Simulation summary

We ran DD-PBE0 on HSE06 geometries on zinc-site lithium next to a fluorine interstitial (Li_Zn–F_i) in InGaZnO4 (indium gallium zinc oxide) [P2/m, no. 10] (Ga and Zn ordered in rows, charge +1, spin 3/2, about C1 symmetry, nucleus: Zn with 4 O at 1.94 to 1.98 Å, 4.22 Å from the atom with the most spin) (remark: the isotropic part lacks core polarization) and found that its isotropic part of the zinc-67 hyperfine coupling is -8.31 MHz and its ⁶⁷Zn dipolar hyperfine coupling T (A∥ = a_iso + 2T) is 0.55 MHz.
We ran DD-PBE0 on HSE06 geometries on tin-site zinc next to a hydrogen interstitial (Zn_Sn–H_i) in rutile tin(IV) oxide [P42/mnm, no. 136] (charge 0, spin 1/2, about C1 symmetry, nucleus: Zn with 4 O at 1.95 to 2.18 Å, part of the defect, 2.35 Å from the atom with the most spin) (remark: the isotropic part lacks core polarization) and found that its isotropic part of the zinc-67 hyperfine coupling is -3.44 MHz and its ⁶⁷Zn dipolar hyperfine coupling T (A∥ = a_iso + 2T) is 0.18 MHz.
When oxygen-site sulfur next to oxygen-site sulfur (S_O–S_O) in ZnO (zinc monoxide) (charge +1, spin 1/2, about Cs symmetry, nucleus: Zn with 3 O at 1.93 to 1.94 Å and 1 S at 2.34 Å, 2.34 Å from the atom with the most spin, mean of 2 alike) is calculated with PBEsol on HSE06 geometries (remark: this charge is never the stable one; the isotropic part lacks core polarization), the isotropic part of the zinc-67 hyperfine coupling is -2.49 MHz and the ⁶⁷Zn dipolar hyperfine coupling T (A∥ = a_iso + 2T) is 3.90 MHz.